{"compound": "hexagonal Al₃ZnNb₂", "space_group": "P6₃/mmc", "method": "DFT-PBEsol", "bulk modulus B0 [GPa]": 152}
{"compound": "monoclinic W₃Si₅Ge", "space_group": "C2", "method": "DFT-r2SCAN", "bulk modulus B0 [GPa]": 229}
{"compound": "monoclinic Al₃GaW₃Ge₂", "space_group": "C2", "method": "PET-OMat-S (machine-learned potential)", "bulk modulus B0 [GPa]": 164}
{"compound": "hexagonal CaSr₃Ba₃", "space_group": "P6₃/m", "method": "PET-OMat-S (machine-learned potential)", "bulk modulus B0 [GPa]": 10}
{"compound": "hexagonal BiBaLi", "space_group": "P6₃/mmc", "method": "DFT-PBEsol", "bulk modulus B0 [GPa]": 30}
{"compound": "rhombohedral Ga₄NiPd₃", "space_group": "R3", "method": "PET-OMat-S (machine-learned potential)", "bulk modulus B0 [GPa]": 132}
{"compound": "TiCoAl", "space_group": "Cmcm", "method": "DFT-PBEsol", "bulk modulus B0 [GPa]": 156}
{"compound": "monoclinic PdPtTe₂Se₂", "space_group": "P2₁/c", "method": "DFT-PBEsol", "bulk modulus B0 [GPa]": 108}
{"compound": "monoclinic GaCd₂AgTe₄", "space_group": "Pm", "method": "PET-MAD-S 1.6 (machine-learned potential)", "bulk modulus B0 [GPa]": 39}
{"compound": "BaInAs", "space_group": "Pnma", "method": "PET-OMat-S (machine-learned potential)", "bulk modulus B0 [GPa]": 33}
{"compound": "trigonal NbTa₂Hf₉O₃", "space_group": "P-3m1", "method": "SevenNet-l3i5 (machine-learned potential)", "bulk modulus B0 [GPa]": 174}
{"compound": "cubic Ga₃AlCu₄Zr₄", "space_group": "P-43m", "method": "MACE-MPA-0 (machine-learned potential)", "bulk modulus B0 [GPa]": 95}